Simulation summary

LDA gives Te_I in BiCa2I in R-3m (1 in 7) a calculated max. energy gap near EF of 0.497 eV and a calculated E_gap (HOMO-LUMO) of 0.000 eV.
r2SCAN predicts that the (010) surface of RbBr2Cl in Cm (12.8 Å film) has an EA of 4.28 eV.
r2SCAN predicts that Li2O (001) in P4_2/mnm (18.4 Å film) has an IP of 5.06 eV.
MS1 predicts that Sc3As2Te in C2/m has a V/N of 22.3 Å³ per atom.
PBEsol gives HgAg2I4 (101) in I-42m (5.7 Å film) an IP of 5.83 eV.
r2SCAN gives La substituting for Y in YSc2Pd4Zn in R-3m (1 in 4) a substitutional energy of 0.43 eV.
r2SCAN+SOC gives neutral Nb_i in InNbHfC in P-3m1 (32-atom cell, from the pure elements) (remark: doubtful: it includes the strain energy of another functional's geometry) an energy of formation of 5.21 eV.
LDA predicts that Bi3AsS6 in Cmc2_1 (remark: doubtful: it includes the strain energy of another functional's geometry) has an E_form of -0.31 eV atom⁻¹.